Calculated properties

1. α-cristobalite SiO2(101) surface with 4.9 single silanol groups per nm², band of the bend of OH bonded to Si (mixed with the Si-O stretch of OH bonded to Si; motion of the slab's own bonds; one mode per cell) at the reacting site before the step O-H* + HfCp(NMe2)3 → O-Hf(NMe2)3* + CpH, cell covering 1.6 square nanometres: r²SCAN+rVV10 share of the named motion in the band 61 %
2. pristine Ir(111), band of the bend of CH bonded to two C and Ir (mixed with the bend of CH bonded to two C and Pt; the 2nd highest in wavenumber of 6 such; one mode per cell) at the reacting site after the step Pt(MeCp)Me3 → Pt(MeCp)Me2* + Me*, cell covering 1.0 square nanometres: r²SCAN+rVV10 (remark: other bonds also changed, which the equation doesn't show; the product may have lower forms) share of the named motion in the band 44 %
3. bare Mo(110), band of the rock of CH3 bonded to C (mixed with the wag of CH2 bonded to C and Zn; the 2nd highest in wavenumber of 5 such; one mode per cell) at the reacting site after the step ZnEt2 → ZnEt* + Et*, 1.1 nm² cell: r²SCAN+rVV10 (remark: the product may have lower forms) share of the named motion in the band 49 %
4. hydroxylated α-Al2O3(0001) (15.3 bridging OH/nm²), band of the antisymmetric Mo-F stretch of F bonded to Mo (mixed with the Mo-O stretch of OH bonded to Mo; the higher in wavenumber of 2 such; one mode per cell) at the reacting site after the step O-MoF5* + H2O → O-MoF4(OH)* + HF (earlier: MoF6 binds at O-H and loses F as HF), cell covering 1.4 square nanometres: r²SCAN+rVV10 (remark: the product may have lower forms; less sure, as it couples to atoms that were held) share of the named motion in the band 53 %
5. β-Si3N4(0001) functionalized with NH2 at 6.0/nm² and NH at 6.0/nm², band of the skeletal bend at CH bonded to two C and Ru (mixed with the antisymmetric Ru-C stretch of CH bonded to two C and Ru; the lower in wavenumber of 2 such; 2 modes per cell) at the reacting site after the step N-H* + RuCp2 → N-Ru(C5H5)* + CpH, cell covering 1.5 square nanometres: r²SCAN+rVV10 (remark: the product may have lower forms) share of the named motion in the band 59 %